- Ga5P2AsSb2 (I-4m2), on the lattice of In5P2AsSb2: PBEsol (remark: without LO-TO splitting) highest zone-center phonon 267 cm-1
- α-SnSe, uniaxial [100] strain of +1.6%, laterally clamped: r²SCAN+rVV10 (remark: without LO-TO splitting) highest zone-center phonon 192 cm-1
- cubic BaSiF6 (Fm-3m, no. 225), +3% (001) biaxial strain: r2SCAN (remark: without LO-TO splitting) highest zone-center phonon 706 cm-1
- rhombohedral MgBiO3 (R-3, no. 148), -2% (10-10) biaxial strain: HSE06 (remark: without LO-TO splitting) highest zone-center phonon 652 cm-1
- hexagonal Li2AuAs (P63/mmc, no. 194): HSE06 (remark: without LO-TO splitting) highest zone-center phonon 420 cm-1
- rhombohedral NaIrF6 (R-3, no. 148), uniaxial [1-100] strain of +3%, laterally clamped: r2SCAN (remark: doubtful: the cells may be in different spin or electronic states, so their differences needn't come from the stated change; without LO-TO splitting) highest zone-center phonon 669 cm-1
- rhombohedral In2GaAl2As5 (R3m, no. 160): PBEsol (remark: without LO-TO splitting) highest zone-center phonon 363 cm-1
- L12 Ni3In, uniaxial [001] strain of -1.2%: HSE06 (remark: without LO-TO splitting) highest zone-center phonon 255 cm-1